First-principles data

1. gaseous Si(NCO)(NMe2)3: PBE0-D3(BJ) shortest Si-N distance (centre to ligand) 1.704 Å, longest Si-N distance (centre to ligand) 1.735 Å, intrinsic atomic orbital charge on the central Si 1.52 e, Bader charge on the central Si 3.17 e
2. gaseous Si(NMe2)3(NC4H8), NC4H8: pyrrolidino: PBE0-D3(BJ) shortest Si-N distance (centre to ligand) 1.714 Å, longest Si-N distance (centre to ligand) 1.719 Å, intrinsic atomic orbital charge on the central Si 1.49 e, Bader charge on the central Si 3.16 e